| Crystal | Space group | Method | E_form [eV per atom] |
|---|---|---|---|
| Ba2Sn8Sb | No. 2 | r2SCAN meta-GGA | -0.29 |
| K3PbMg2Cl9 | P-3m1 | r2SCAN+rVV10 | -2.06 |
| K3MoH8 | No. 121 | r2SCAN meta-GGA | -0.26 |
| C28H24N2O4S2 | No. 2 | r2SCAN+rVV10 | -0.09 |